We ran DFT (r2SCAN) on V4O9 in Pnma and found that its magnetisation is 0.16 T and its spin polarisation at Fermi level is 100 %.
We ran r2SCAN+rVV10 on HgNpCl5 in P-1 and found that its magnetisation is 0.17 T.